* η-Sn₄Au (Ccce, no. 68): LDA (VWN) (remark: doubtful) density of states within about 0.2 eV of the Fermi energy 0.484 states/eV per atom
* Pb₂TiNbO₆ (lead titanium niobium oxide) (P4/mmm, no. 123): rVV10 net magnetization 0.0 μB/atom